Simulation summary

According to MACE-MPA-0 (machine-learned potential), Mn2CoAl3 (P4/mmm) has a bulk modulus of 138 GPa.
According to PET-MAD-S 1.6+D3(BJ) (machine-learned potential), trigonal CsK<sub>2</sub>F<sub>3</sub> (P-3m1, trigonal) has a bulk modulus of 33 GPa.
According to MACE-MPA-0 (machine-learned potential), monoclinic KNaHOCl (Pm, monoclinic) has a bulk modulus of 20 GPa.
At the r²SCAN level, orthorhombic ordered Hf<sub>0.25</sub>Ti<sub>0.75</sub>N (Pmmm, orthorhombic) shows a bulk modulus of 283 GPa.
At the GGA-PBEsol level, trigonal WSi<sub>5</sub>C<sub>6</sub> (P3m1, trigonal) shows a bulk modulus of 227 GPa.
At the GGA-PBEsol level, Ti2NbPd (Fm-3m) shows a bulk modulus of 163 GPa.
According to PET-OMat-S (machine-learned potential), tetragonal ordered Cs<sub>0.5</sub>Rb<sub>0.5</sub>LiS (P4mm, tetragonal) has a bulk modulus of 18 GPa.
According to SevenNet-l3i5 (machine-learned potential), monoclinic Li<sub>5</sub>TlO<sub>4</sub> (P2/m, monoclinic) has a bulk modulus of 73 GPa.
According to GGA-PBEsol, orthorhombic YAuNi (Imma, orthorhombic) has a bulk modulus of 131 GPa.
At the LC-ωPBE level, orthorhombic CsRbPdH<sub>4</sub> (Pmmm, orthorhombic) shows a bulk modulus of 14 GPa.
According to GGA-PBEsol, Zr4N2AsSb (P-6m2) has a bulk modulus of 171 GPa.
According to HSEsol, rhombohedral Nb<sub>2</sub>Ti<sub>3</sub>Mn (R-3m, rhombohedral) has a bulk modulus of 174 GPa.
According to PET-MAD-S 1.6 (machine-learned potential), rhombohedral KAg<sub>2</sub>AsCl<sub>6</sub> (R-3, rhombohedral) has a bulk modulus of 17 GPa.
At the PET-OMat-S (machine-learned potential) level, cubic Ni<sub>6</sub>Zn<sub>2</sub>C (Fm-3m, cubic) shows a bulk modulus of 179 GPa.
At the PET-OMat-S (machine-learned potential) level, SrLi2GeS2Se2 (C2) shows a bulk modulus of 36 GPa.
According to GGA-PBEsol, Y2AgAu (Fm-3m) has a bulk modulus of 86 GPa.
According to GAM, cubic HfPdAgAl (F-43m, cubic) has a bulk modulus of 132 GPa.
At the GGA-PBEsol level, hexagonal FrLuO<sub>2</sub> (P6<sub>3</sub>/mmc, hexagonal) shows a bulk modulus of 92 GPa.
According to PET-OMAD-S+D3(BJ) (machine-learned potential), orthorhombic K<sub>2</sub>AuAs (Cmcm, orthorhombic) has a bulk modulus of 28 GPa.
At the PET-MAD-S 1.6+D3(BJ) (machine-learned potential) level, tetragonal Sr<sub>2</sub>SH<sub>2</sub> (I4/mmm, tetragonal) shows a bulk modulus of 51 GPa.
According to GGA-PBEsol, Mo3PtSe8 (R-3) has a bulk modulus of 127 GPa.
At the GGA-PBEsol level, K2AlInTe4 (I-42m) shows a bulk modulus of 20 GPa.
According to r²SCAN, hexagonal Y<sub>2</sub>Co<sub>2</sub>Te (P-6m2, hexagonal) (remark: doubtful) has a bulk modulus of 83 GPa.
At the PET-OMAD-S (machine-learned potential) level, hexagonal TiMo<sub>2</sub>AlC<sub>2</sub> (P6<sub>3</sub>/mmc, hexagonal) shows a bulk modulus of 209 GPa.